[r2SCAN meta-GGA] NaMgH3 [Pnma], at 300 K: third-order force as a percentage of the second-order force for classical thermal displacements = 20, four-phonon scattering as a percentage of all scattering of heat-carrying phonons = 13, Wigner coherence term as a percentage of total κ_L = 8
[r²SCAN+U] Pt3NiCaO8 [R-3m], T = 300 K: median MFP of heat-carrying phonons = 110 nm, median group speed of heat-conducting phonon modes = 3.3 km s⁻¹, median phonon lifetime (heat-carrying modes) = 27 ps